HSE run on (112̄0)-oriented Y₂CF₂ surface (No. 164), 10.9 Å thin film finished: average nearest-neighbor distance = 2.303 Å, distance between the top and bottom atomic planes of the slab = 9.210 Å, min. internuclear distance = 2.203 Å
PET-MAD-S 1.6+D3(BJ) (machine-learned potential) run on MoSSe (No. 51), neutral S vacancy, 24-atom supercell, elemental reference states finished: formation energy E_f = 3.16 eV
r²SCAN run on Pd₇ScP₂ (No. 139), neutral Pd vacancy (4-fold site), 30-atom supercell, elemental reference states finished: formation energy E_f = 1.07 eV
HSE run on (001)-oriented TiRbSe₂ surface (No. 15), 5.5 Å thin film finished: average nearest-neighbor distance = 2.652 Å, distance between the top and bottom atomic planes of the slab = 4.246 Å, min. internuclear distance = 2.291 Å
HSE run on NiSc₂Mg (No. 123) finished: N(E) within ~0.2 eV of EF = 0.550 states/eV per atom, average electron speed at the Fermi level = 4.656 10⁵ m/s
HSE run on AlGaInAsSb₂ (No. 1) finished: 50th-percentile optical transition energy = 3.957 eV
DFT-LDA run on Ga₂Mo₃B₂ (No. 71) finished: N(E) within ~0.4 eV of EF = 0.699 states/eV per atom
GGA-PBEsol run on CsCd2BO3Cl2 (R32) finished: harmonic mean of the directional hole effective masses = 2.098 m0
r²SCAN run on Pt₂CoZr, (100) thin film, ~8 Å slab cut parallel to {110} of the tetragonal parent structure, with Ir occupying the outermost Co sites finished: total magnetic moment per atom = 0.27 μB per atom
vdW-DF-cx run on ScAgGe (P-6m2), (11-20) surface, 4.3 Å film finished: computed electronic band gap = 0.00 eV
HISS run on GeAsSe (No. 12), two-dimensional crystal, 1-layer finished: computed electronic band gap = 1.60 eV
rVV10 run on Sc₃S₄ (No. 2) finished: N(E) within ~0.4 eV of EF = 0.322 states/eV per atom
BLYP run on wolframite indium niobate, Ir atom occupying a Nb lattice site, sublattice concentration 1/4 finished: cell spin magnetic moment = 2 μB, maximum local spin moment = 1.005 μB
GGA-PBEsol run on TlPdYb (No. 157), Ga atom occupying a Tl lattice site, sublattice concentration 1/9 finished: N(E) within ~0.4 eV of EF = 3.839 states/eV per atom
r²SCAN run on GaSr₄Si₃ (No. 25), Pb atom occupying a Ga lattice site, sublattice concentration 1/4 finished: a = 4.169 Å, cell parameter along the b axis = 4.827 Å, lattice constant c = 11.49 Å, mean distance between the dopant and its 2 nearest neighbours = 2.756 Å, relative change in mean atomic volume = 1.135 %
MACE-MPA-0 (machine-learned potential) run on CuZnRhO4 (Imma), Cd substituting for Zn, 1 in 4 finished: substitution energy = 0.79 eV